DFT results

formula; space group; functional; remark; result
tetragonal LaZnSi; I-4m2; r2SCAN+D4; doubtful: it includes the strain energy of another functional's geometry; formation energy from the elements -0.70 eV atom⁻¹
antiperovskite Mn3PtN; Pm-3m; r²SCAN; not the ground state; "density of states within about 0.2 eV of the Fermi energy 0.468 states/eV per atom; spin polarization ratio near the Fermi energy -45.34 %; maximum local spin moment 3.400 μ_B"